First-principles data

bixbyite indium oxide (space group Ia-3), nitrogen-for-oxygen substitution (NO), overall spin moment 1 μB when the defect charge is 0, 0 μB when it is -1 / HISS (remark: the host also self-traps holes; such barriers missed their lab check, and real ones can be far lower) / classical hole capture barrier at charge -1 from the configuration coordinate diagram 0.80 eV / ΔEb for h⁺ capture (Marcus), initial charge state -1 0.36 eV